{"formula": "SiO2(101) (α-cristobalite, 4.9 NH2 nm⁻²)", "case": "Cl atom (no bond to the surface; accepting 3 H bonds from N) of reacted HCl (split into Cl (with no bond to the surface) and H (on N)), surface coverage 0.61 nm⁻²", "xc": "r2SCAN on r2SCAN+rVV10 geometries", "remark": "one of several forms of this termination; the surface is metastable, as it has a lower form; other products may be lower", "ground-state Bader charge of Cl [e]": -0.77, "Bader atomic charge q(Cl) in the core-hole final state, hole charge counted [e]": 0.05, "Bader electrons gained by the adsorbate upon core-hole creation (overestimates the charge transfer)": 0.18}
{"formula": "Mo5Si3", "sg": "I4/mcm", "case": "W5Si3-type structure, in tension along [001], other stresses relaxed", "xc": "DFT-r2SCAN", "energy relative to the unstrained structure at 1% tensile strain [meV/atom]": 1.5, "energy relative to the unstrained structure at 2.5% tensile strain [meV/atom]": 9.2, "energy relative to the unstrained structure at 5% tensile strain [meV/atom]": 33.9, "energy relative to the unstrained structure at 7.5% tensile strain [meV/atom]": 70.1}
{"formula": "gallium zinc oxide (amorphous, 1 Ga per 2 Zn)", "case": "O atom (of a hydroxyl; neighbours Zn at 2.05 Å (which has 3 O), Zn at 2.08 Å (5 O), Zn at 2.16 Å (5 O); H at 0.968 Å; 0.97 Å from the defect) at interstitial H (charge -1; as a hydroxyl; nearest metals Zn at 2.2 Å, Zn at 2.4 Å, Zn at 2.4 Å, Zn at 2.4 Å and Zn at 2.7 Å)", "xc": "LAK ΔSCF on r2SCAN geometries", "remark": "a learned potential made the glass; metals trap two of the electrons, and in HSE06 such forms are almost never as stable as charge +1; includes a lasting rearrangement of the glass; without the cell's charged background, about 0.2 eV higher per unit of positive charge", "core-electron binding energy shift ΔCEBE of O 1s from the O mean in the defect-free film [eV]": 1.20}
{"formula": "Dy2O3", "sg": "Ia-3", "case": "interstitial Ti, with the pure elements as reservoirs", "xc": "rev-vdW-DF2 with HSE06 band edges", "remark": "a lower state may be missing; an unsure finite-size correction; the guest's 4f shell is frozen; not checked against measurements", "midgap formation energy [eV]": 0.41, "favored charge state for the Fermi level at the gap center [e]": 3}
{"formula": "HfSSe (Se/Hf/S, bottom to top) atop monolayer HfS2, AbC BaC stacking", "case": "stacking listed bottom to top, anions in uppercase, layers strained to a common in-plane lattice constant", "xc": "HSE06 on r2SCAN+rVV10 geometries", "remark": "not checked against measurements", "VBM at Γ relative to the vacuum level above [eV]": -6.272, "fraction of the VBM probability density in layer 1 from the bottom [%]": 0.00, "fraction of the VBM probability density in layer 2 from the bottom [%]": 100, "CBM at M vs. vacuum (top surface) [eV]": -4.918, "layer-projected weight of the conduction band minimum (CBM) on layer 1 from the bottom [%]": 90, "layer-projected weight of the conduction band minimum (CBM) on layer 2 from the bottom [%]": 10}
{"formula": "bare Mo(110) surface", "case": "band of the bend of CH bonded to two C and Mo (mixed with the C-C stretch of CH bonded to two C and Mo; bend of CH bonded to two C and two Mo; the highest in wavenumber of 3 such; one mode per cell) at the reacting site after the step C5H5* → C5H4* + H* (earlier: Cp is adsorbed alone), computational cell 1.1 nm² in area", "xc": "r2SCAN+rVV10", "remark": "the product may have lower forms", "share of the assigned vibration in the band [%]": 42}
{"formula": "HfSiO4", "sg": "I41/amd", "case": "F on O's site next to N on O's site, in its lowest form at each charge", "xc": "DFT-r2SCAN", "remark": "not checked against measurements", "relaxation volume in charge state +1 with the Fermi level at the valence band maximum [Å^3]": 3.6, "ΔV_rel (q = +1, EF = EC) [Å^3]": 7.6}
{"formula": "amorphous In-Ga-Zn oxide (In:Ga:Zn = 1:3:2)", "case": "Zn atom (bonded to 3 O; 3.34 Å from the defect) at an O vacancy (charge +2; the missing O was bonded to 2 In, 1 Ga and 1 Zn; nearest metals Zn at 2.2 Å, In at 2.3 Å, In at 2.3 Å, Ga at 2.9 Å and Ga at 3.2 Å)", "xc": "HSE06 on r2SCAN geometries", "remark": "such values missed their lab check; a learned potential made the glass", "⁶⁷Zn quadrupolar coupling constant C_Q [MHz]": 47.0}
{"formula": "diamond (C)", "case": "defect pair of magnesium on a lattice site and germanium on a lattice site, charge 0, atom: Ge with 6 C at 1.86 to 2.33 Å and 1 Mg at 2.22 Å, part of the defect", "xc": "PBEsol ΔSCF on r2SCAN geometries", "remark": "such values missed their lab check; one k-point can split like atoms by about 0.3 eV", "Ge 2p XPS chemical shift vs. Ge on the C site (q = 0) [eV]": -0.18}
{"formula": "m-ZrO2", "case": "defect pair of an oxygen monovacancy and a strontium atom occupying a zirconium lattice site, ground-state configuration in each charge state", "xc": "DFT-HSE06", "remark": "not checked against measurements", "acceptor ionization energy (0/1-) [eV]": 4.33, "d(ET − EV)/dp, 0/-1 level [meV/GPa]": -3, "d[EC − ε(0/-1)]/dP [meV/GPa]": -1}
{"formula": "wurtzite AlN", "sg": "P63mc", "case": "defect pair of a hydrogen interstitial and a calcium atom occupying an aluminum lattice site, charge +1, spin 1/2, about C1 symmetry, nucleus: Ca with 5 N at 2.17 to 2.86 Å, part of the defect, 2.24 Å from the atom with the most spin", "xc": "PBEsol on HSE06 geometries", "remark": "the isotropic part lacks core polarization", "⁴³Ca Fermi contact coupling [MHz]": 3.03, "anisotropic ⁴³Ca hyperfine constant b (A∥ = a + 2b) [MHz]": -6.64}
{"formula": "carbon-doped AlAs (F-43m) with a dopant concentration of 6.8×10²⁰ atoms/cm³ (3.12% of the aluminum replaced)", "case": "periodically doped with neutral impurities, r2SCAN cell parameters from before doping, excluding SOC", "xc": "HSE06 on r2SCAN geometries", "remark": "not checked against measurements", "change in VBM energy due to doping, with the host atom cores as reference [eV]": 0.022, "unfolded weight at the valence band edge Ev [%]": 98, "VBM weight on C [%]": 0.6, "valence band edge spin splitting (minority minus majority) [eV]": 0.014, "CBM shift upon doping, with host-core alignment [eV]": -0.007, "fraction of spectral weight preserved at the conduction band edge [%]": 94}
{"formula": "Si0.5Ge0.5(100)-(2×1):Cl surface with one Cl bonded to each dimer atom", "case": "one impact of a neutral 50 eV Ar atom, perpendicular impact on a slab at 0 K, lateral offsets of 1.58 Å from Cl lying 1.9 Å above the uppermost host atom and 1.82 Å from Si lying 2.5 Å below it, depth positive below that atom", "xc": "r2SCAN molecular dynamics", "remark": "one trajectory, not a mean", "projectile kinetic energy at 27.4 fs [eV]": 38.67, "projectile kinetic energy at 32.1 fs [eV]": 40.03, "projectile kinetic energy at 61.1 fs [eV]": 11.41, "projectile kinetic energy at 168.6 fs [eV]": 2.11, "projectile kinetic energy at 336.6 fs [eV]": 0.76, "projectile kinetic energy at 543.6 fs [eV]": 0.19}
{"formula": "the reaction Ti(CH3)Cl3* → TiCl3* + CH3* on Al-terminated Al3Ti(110) precovered with 3.6 CH3CH(CH2)CH3 per nm²", "case": "1.4 nm² cell", "xc": "RPBE//rev-vdW-DF2", "remark": "the barrier may be too high, as the path starts above the reactants' lowest state; the layer rearranges into a higher form than its reference, and a lower one may exist; a lower path may have been missed; DFT didn't follow the whole path; the reactant is unbound in this method, so this means little", "activation energy (Ea) relative to the adsorbed reactant state [eV]": 2.47}
{"formula": "anatase TiO2 with 1 Lu for Ti and 1 F for O in 16 formula units", "case": "lowest arrangement found, stress-free, space group Pm, the ideal anatase cell's axes a ≤ b", "xc": "r2SCAN+rVV10", "remark": "this method missed its lab check; functionals disagree on whether it's polar; the cell is polar, so this may be a frozen ferroelectric's response", "soft-mode frequency ωs in the a direction [cm⁻¹]": 247, "b-axis soft-mode frequency [cm⁻¹]": 42, "soft TO mode frequency for E ∥ c [cm⁻¹]": 315, "soft-mode fraction of the ionic dielectric tensor component ε_ion,aa": 0.60, "soft-mode fraction of the ionic dielectric constant along b": 0.33, "relative weight of the soft mode in the phonon part of the permittivity (E ∥ c)": 0.38}
{"formula": "cleavage of the Zn–S bond by H3PO4 in water for the Zn(OH)(H2O)2-SH cluster model of ZnS", "case": "3 further explicit waters, etchant at 1 mol/L, a second alternative to the lowest path found, a path on which the metal first binds the new group", "xc": "ωB97M-V/C-PCM//B3LYP-D4", "remark": "this method missed its lab check; the metal has fewer neighbors than in many solids, so may react far more easily than its film; the metal may hold too few waters; ωB97M-V's barriers on metals are below measured ones", "free energy of activation ΔG_act (25 °C, max. rise from reactants or any prior minimum) [kJ mol⁻¹]": 74.0}
{"formula": "3C-SiC", "sg": "F-43m", "case": "Cl on C's site, net spin 1 μB at charge +2 and 0 μB at charge +1", "xc": "DFT-r2SCAN", "remark": "such values missed their lab check", "Franck–Condon relaxation energy in charge state +2 after a vertical transition from charge state +1 [eV]": 0.12, "mean number of phonons emitted (Huang–Rhys factor) on relaxing in charge state +2 from the charge +1 geometry": 1.3, "effective phonon frequency ħΩ for charge state +2 in the +2/+1 configuration coordinate diagram [meV]": 68, "Franck–Condon relaxation energy in charge state +1 after a vertical transition from charge state +2 [eV]": 0.12, "mean number of phonons emitted (Huang–Rhys factor) on relaxing in charge state +1 from the charge +2 geometry": 1.2, "effective phonon frequency ħΩ for charge state +1 in the +2/+1 configuration coordinate diagram [meV]": 66}
{"formula": "Be/Hf co-substituted GaN in the layered hexagonal phase, kept flat, with cation-site fractions of 4.17% and 4.17%, respectively", "case": "fully relaxed Ga44Be2Hf2N48 supercell, one special quasi-random structure", "xc": "DFT-PBEsol", "remark": "the same calculation in HSE06 missed its lab check", "theoretical energy band gap (counting any defect levels) [eV]": 1.4}
{"formula": "gas-phase reaction Ta(NtBu)(NMe2)3 + NH3 → Ta(NtBu)(NH2)(NMe2)2 + HNMe2", "xc": "PBE0-D3(BJ)", "remark": "not checked against measurements", "ΔrH(298 K) [kJ mol⁻¹]": 9.7, "reaction entropy at 298 K and 1 bar [J/(mol K)]": 44}
{"formula": "bixbyite In2O3", "sg": "Ia-3", "case": "Ni on In's site, S6-symmetric In site, charge +1", "xc": "PBEsol (partly with r2SCAN force constants) + T-matrix", "remark": "not checked against measurements; the defect's scattering is probably a little low; a charged defect's resonance can depend on the cell's size; the change in the bonds probably reaches beyond the atoms calculated", "frequency of the lowest phonon-scattering resonance, sharp or broad, determined from scattering phase shifts [THz]": 4.6}
{"formula": "cubic Y2O3", "sg": "Ia-3", "case": "zinc atom occupying an yttrium lattice site, charge +1, spin 1, on the Y site with 6 O at a mean 2.28 Å, about C2 symmetry, nucleus: O with 4 Y at 2.24 to 2.38 Å, 2.8 Å from the atom with the most spin, mean of 2 alike", "xc": "PBEsol on HSE06 geometries", "remark": "a lower, rearranged state exists; the sign means little, as η is near 1", "¹⁷O quadrupolar coupling constant CQ [MHz]": -1.95}
{"formula": "a free-standing (-111) film of 6 cation layers cut from monoclinic (P21/c) Hf0.5Zr0.5O2", "case": "Hf and Zr in alternate planes, with 2 H2O taken up on each face, doped with 2 N for O and 1 O vacancy per 44 Å² cell, dopants in the middle layers", "xc": "r2SCAN+rVV10", "remark": "not checked against measurements", "⟨CN⟩(N–cation)": 4, "average N–ligand distance in the first coordination shell [Å]": 2.130, "avg. N partial charge (Bader) [e]": -1.69, "shortest distance from O vacancy to N [Å]": 2.24, "d_min(N–N) [Å]": 3.70, "bond-vector change averaged over bonds far from the dopants [Å]": 0.03}
{"formula": "gallium zinc oxide (amorphous, 5 Ga per 1 Zn)", "case": "O atom (bonded to 2 Ga and 2 Zn; 3.28 Å from the defect) at an O vacancy holding one H (charge +1; as H on metal; the missing O was bonded to 3 Ga; nearest metals Ga at 1.8 Å, Ga at 2.3 Å, Ga at 3.1 Å, Zn at 3.1 Å and Ga at 3.5 Å)", "xc": "DFT-r2SCAN", "remark": "such values missed their lab check; a learned potential made the glass", "¹⁷O NMR quadrupolar coupling parameter C_Q [MHz]": -2.39, "electric field gradient asymmetry parameter": 0.52}
{"formula": "tetragonal SrTiO3", "case": "molybdenum atom occupying a titanium lattice site, spin-polarized, total moment 2 μB at charge state 0 and 3 μB at charge state -1", "xc": "DD-r2SCAN", "remark": "depends on the cell's size; may include a distortion of the host itself; such barriers missed their lab check, and real ones can be far lower", "classical barrier to electron trapping by the defect in charge state 0, from configuration-coordinate curves [eV]": 0.00, "Marcus barrier height for electron trapping at the defect with charge 0 [eV]": 0.00, "Eb (Marcus), hole capture, q = -1 [eV]": 1.71}